{"compound": "stannite Cu2HgSe4Sn", "space_group": "I-42m, tetragonal", "system": "(001) slab", "method": "r²SCAN+rVV10", "valence band maximum below the vacuum level [eV]": 5.03}
{"compound": "VMo2O6", "space_group": "P42/mnm", "system": "(110) surface", "method": "r²SCAN+U+rVV10", "valence band maximum below the vacuum level [eV]": 5.14}
{"compound": "farringtonite trimagnesium phosphate", "system": "(011) slab", "method": "DFT-r2SCAN", "valence band maximum below the vacuum level [eV]": 7.22}
{"compound": "As4CdIn4S", "space_group": "R3m, rhombohedral", "system": "(11-20) slab", "method": "r²SCAN+rVV10", "valence band maximum below the vacuum level [eV]": 5.23}
{"compound": "cesium thiocyanate (CsSCN)", "space_group": "Pnma, orthorhombic", "system": "(010) slab", "method": "r²SCAN+rVV10", "valence band maximum below the vacuum level [eV]": 5.50}
{"compound": "orthorhombic perovskite bismuth indate", "space_group": "Pna2_1, orthorhombic", "system": "(310) slab", "method": "r²SCAN+rVV10", "valence band maximum below the vacuum level [eV]": 5.32}
{"compound": "Se5Ti", "space_group": "Cmcm, orthorhombic", "system": "(010) slab", "method": "r²SCAN+rVV10", "valence band maximum below the vacuum level [eV]": 4.90}
{"compound": "MgO5Zr2", "space_group": "Cmcm, orthorhombic", "system": "(110) slab", "method": "DFT-r2SCAN", "valence band maximum below the vacuum level [eV]": 6.80}
{"compound": "orthorhombic YFeO3", "space_group": "Pnma", "system": "(121) surface", "method": "r²SCAN+U", "valence band maximum below the vacuum level [eV]": 6.02}
{"compound": "ThTi2O6", "space_group": "C2/c", "system": "(111) surface", "method": "DFT-r2SCAN", "valence band maximum below the vacuum level [eV]": 7.10}
{"compound": "OTeZr", "space_group": "P4/nmm, tetragonal", "system": "(001) slab", "method": "DFT-r2SCAN", "valence band maximum below the vacuum level [eV]": 5.47}
{"compound": "C12Cd11GaN24", "space_group": "C2/m, monoclinic", "system": "(101) slab", "method": "DFT-r2SCAN", "valence band maximum below the vacuum level [eV]": 5.05}
{"compound": "BiSeTe", "space_group": "C2/m, monoclinic", "system": "(20-1) slab", "method": "r²SCAN+rVV10", "valence band maximum below the vacuum level [eV]": 5.13}
{"compound": "BeSe2Zn", "space_group": "I-42d, tetragonal", "system": "(102) slab", "method": "r²SCAN+rVV10", "valence band maximum below the vacuum level [eV]": 6.12}
{"compound": "defect chalcopyrite zinc aluminum telluride", "system": "(100) slab", "method": "DFT-r2SCAN", "valence band maximum below the vacuum level [eV]": 5.52}
{"compound": "AsNbO5", "space_group": "P4/n, tetragonal", "system": "(001) slab", "method": "DFT-r2SCAN", "valence band maximum below the vacuum level [eV]": 9.30}
{"compound": "HfZr2N4", "space_group": "Pnma", "system": "(100) surface", "method": "DFT-r2SCAN", "valence band maximum below the vacuum level [eV]": 5.46}
{"compound": "titanium triselenide (TiSe3)", "space_group": "P2_1/m, monoclinic", "system": "(001) slab", "method": "r²SCAN+rVV10", "valence band maximum below the vacuum level [eV]": 5.09}
{"compound": "potassium uranate (K2UO4)", "space_group": "I4/mmm, tetragonal", "system": "(001) slab", "method": "DFT-r2SCAN", "valence band maximum below the vacuum level [eV]": 4.17}
{"compound": "Ca2Cl7K3", "space_group": "I4/mmm, tetragonal", "system": "(001) slab", "method": "r²SCAN+rVV10", "valence band maximum below the vacuum level [eV]": 7.10}
{"compound": "monocalcium aluminate (CaAl2O4)", "space_group": "Pna2_1, orthorhombic", "system": "(110) slab", "method": "DFT-r2SCAN", "valence band maximum below the vacuum level [eV]": 5.86}
{"compound": "Mn3V2O8", "space_group": "Cmce", "system": "(130) surface", "method": "r²SCAN+U", "valence band maximum below the vacuum level [eV]": 6.57}
{"compound": "y-yttrium pyrosilicate", "system": "(001) slab", "method": "DFT-r2SCAN", "valence band maximum below the vacuum level [eV]": 7.52}
{"compound": "CsO6Te2", "space_group": "R-3m, rhombohedral", "system": "(10-11) slab", "method": "DFT-r2SCAN", "valence band maximum below the vacuum level [eV]": 5.19}